DFT results

Within DFT (r2SCAN), Sr3NiPtO6 (strontium nickel platinum oxide) (space group No. 167) is found to have a highest magnetic moment on any atom of 1.63 Bohr magnetons, a spontaneous magnetization of 0.00 T and an energy advantage of parallel spin alignment over the best alternative arrangement of -1 meV per magnetic atom.
Ba3Mn2RuO9 (barium manganese ruthenium oxide) (space group No. 160) was studied in r²SCAN+U, where its highest magnetic moment on any atom equals 2.54 Bohr magnetons.
Within r²SCAN+U+rVV10, Cs2KMnF6 (cesium potassium manganese fluoride) (space group No. 139) (remark: the magnetic order is undecided) is found to have a highest magnetic moment on any atom of 3.30 Bohr magnetons, a spontaneous magnetization of 0.26 T and an energy advantage of parallel spin alignment over the best alternative arrangement of 0.0 meV per magnetic atom.
Within r²SCAN+U, NiCrO4 (nickel chromium oxide) (space group No. 63) is found to have a highest magnetic moment on any atom of 1.67 Bohr magnetons, a spontaneous magnetization of 0.00 T and an energy advantage of parallel spin alignment over the best alternative arrangement of -6 meV per magnetic atom.
Within DFT (r2SCAN), LiCuMnSe2 (lithium copper manganese selenide) (space group No. 10) is found to have a highest magnetic moment on any atom of 4.09 Bohr magnetons, a spontaneous magnetization of 0.00 T and an energy advantage of parallel spin alignment over the best alternative arrangement of -183 meV per magnetic atom.
Within DFT (r2SCAN), Th2Ni17-type Y2Ni17 is found to have a highest magnetic moment on any atom of 0.66 Bohr magnetons, a spontaneous magnetization of 0.45 T, a modulus of the electron spin polarization P(EF) of 67 % and an energy advantage of parallel spin alignment over the best alternative arrangement of 23 meV per magnetic atom. Experiment gives it a saturation moment per atom of 0.242 μB (magnetic measurement).
Within r²SCAN+rVV10, LiMnSb (lithium manganese antimonide) (space group No. 216) is found to have a highest magnetic moment on any atom of 4.29 Bohr magnetons, a spontaneous magnetization of 0.00 T and an energy advantage of parallel spin alignment over the best alternative arrangement of -130.7 meV per magnetic atom.
cubic Co2NbSn was studied in r²SCAN+rVV10, where its highest magnetic moment on any atom equals 1.44 Bohr magnetons, its spontaneous magnetization equals 0.60 T, its modulus of the electron spin polarization P(EF) equals 92 % and its energy advantage of parallel spin alignment over the best alternative arrangement equals 83 meV per magnetic atom. As measured, Co2NbSn (Fm-3m) has a saturation moment per atom of 0.13 μB (L2_1).
intermetallic GdCuAl (space group No. 189) was studied in DFT (r2SCAN), where its highest magnetic moment on any atom equals 7.19 Bohr magnetons, its spontaneous magnetization equals 1.55 T and its modulus of the electron spin polarization P(EF) equals 4 %. Experimentally, it has a saturation moment per atom of 2.33 μB (Fe2P type, printed per rare-earth atom).
Y3ScH4 (yttrium scandium hydride) (space group No. 215) was studied in DFT (r2SCAN), where its highest magnetic moment on any atom equals 0.07 Bohr magnetons, its spontaneous magnetization equals 0.11 T, its modulus of the electron spin polarization P(EF) equals 2 % and its energy advantage of parallel spin alignment over the best alternative arrangement equals 8 meV per magnetic atom.
MnFeScO4 (space group Imma) was studied in DFT (r2SCAN), where its highest magnetic moment on any atom equals 3.92 Bohr magnetons, its spontaneous magnetization equals 0.00 T and its energy advantage of parallel spin alignment over the best alternative arrangement equals -349 meV per magnetic atom.
CsLaMnSe3 (space group Cmcm) was studied in r²SCAN+rVV10, where its highest magnetic moment on any atom equals 4.17 Bohr magnetons, its spontaneous magnetization equals 0.00 T and its energy advantage of parallel spin alignment over the best alternative arrangement equals -42 meV per magnetic atom.
Cs2NiSb2 (cesium nickel antimonide) (space group No. 87) was studied in DFT (r2SCAN) (remark: the magnetic order is undecided), where its highest magnetic moment on any atom equals 0.24 Bohr magnetons, its spontaneous magnetization equals 0.02 T, its modulus of the electron spin polarization P(EF) equals 60 % and its energy advantage of parallel spin alignment over the best alternative arrangement equals 0.0 meV per magnetic atom.
Within DFT (r2SCAN), CuPtF6 (copper platinum fluoride) (space group No. 2) (remark: the magnetic order is undecided) is found to have a highest magnetic moment on any atom of 0.77 Bohr magnetons, a spontaneous magnetization of 0.12 T and an energy advantage of parallel spin alignment over the best alternative arrangement of 1 meV per magnetic atom.
Within r²SCAN+U, BaMnIrO6 (barium manganese iridium oxide) (space group No. 163) is found to have a highest magnetic moment on any atom of 2.59 Bohr magnetons and a spontaneous magnetization of 0.00 T.
Within DFT (r2SCAN), intermetallic GdPd6Tl (space group No. 225) is found to have a highest magnetic moment on any atom of 7.01 Bohr magnetons, a spontaneous magnetization of 0.61 T, a modulus of the electron spin polarization P(EF) of 6 % and an energy advantage of parallel spin alignment over the best alternative arrangement of 6 meV per magnetic atom.
ScMoO3 (scandium molybdenum oxide) (space group No. 161) was studied in r²SCAN+U, where its highest magnetic moment on any atom equals 1.71 Bohr magnetons, its spontaneous magnetization equals 0.00 T and its energy advantage of parallel spin alignment over the best alternative arrangement equals -38 meV per magnetic atom.
Within DFT (r2SCAN), Mg3V2O5 (magnesium vanadium oxide) (space group No. 166) is found to have a highest magnetic moment on any atom of 2.13 Bohr magnetons, a spontaneous magnetization of 0.00 T and an energy advantage of parallel spin alignment over the best alternative arrangement of -324 meV per magnetic atom.
Within DFT (r2SCAN), WMn2Co4Si (space group P4/mmm) is found to have a highest magnetic moment on any atom of 3.36 Bohr magnetons, a spontaneous magnetization of 1.45 T, a modulus of the electron spin polarization P(EF) of 88 % and an energy advantage of parallel spin alignment over the best alternative arrangement of 129 meV per magnetic atom.
Cs2AgCrI6 (cesium silver chromium iodide) (space group No. 164) was studied in r²SCAN+rVV10, where its highest magnetic moment on any atom equals 3.12 Bohr magnetons, its spontaneous magnetization equals 0.00 T and its energy advantage of parallel spin alignment over the best alternative arrangement equals -6 meV per magnetic atom.
Within r²SCAN+U, Li2FeO3 (space group C2/c) is found to have a highest magnetic moment on any atom of 3.25 Bohr magnetons, a spontaneous magnetization of 0.00 T and an energy advantage of parallel spin alignment over the best alternative arrangement of -60.7 meV per magnetic atom.
Within r²SCAN+U, Co2VO5 (space group C2/c) is found to have a highest magnetic moment on any atom of 2.90 Bohr magnetons and a spontaneous magnetization of 0.00 T.
Within DFT (r2SCAN), K2CrOsO6 (space group Fm-3m) is found to have a highest magnetic moment on any atom of 2.10 Bohr magnetons, a spontaneous magnetization of 0.20 T, a modulus of the electron spin polarization P(EF) of 100 % and an energy advantage of parallel spin alignment over the best alternative arrangement of 81 meV per magnetic atom.
Cu2Mn2GeTe4 (space group No. 42) was studied in DFT (r2SCAN), where its highest magnetic moment on any atom equals 4.27 Bohr magnetons, its spontaneous magnetization equals 0.00 T and its energy advantage of parallel spin alignment over the best alternative arrangement equals -76 meV per magnetic atom.